DFT results

Task: estimate the r2SCAN+rVV10 result for Cs$_{3}$Np$_{3}$ZrSe$_{8}$ (R-3m).
Answer: volume 34.6 Å³/atom

Task: estimate the r2SCAN+rVV10 result for AgCuPdBr$_{6}$ (P4$_{2}$nm).
Answer: volume 25.0 Å³/atom

Task: estimate the r2SCAN+rVV10 result for K$_{2}$AgRuBr$_{6}$ (R-3m).
Answer: volume 29.4 Å³/atom

Q: What does r2SCAN give for Li2CaZrSe4 (P2/m)?
A: The volume is 22.2 Å³/atom.

Q: What does r2SCAN give for Zr$_{4}$NbPd$_{3}$ (P4/mmm)?
A: The volume is 18.9 Å³/atom.

Q: What does r2SCAN give for Co3Zn4 (I4/mmm)?
A: The volume is 12.4 Å³/atom.

Task: estimate the r2SCAN result for CaCuRhF$_{6}$ (P4$_{2}$nm).
Answer: volume 13.4 Å³/atom

Q: What does r2SCAN+rVV10 give for La$_{2}$Sc$_{2}$Bi$_{2}$P (I4/mmm)?
A: The volume is 28.5 Å³/atom.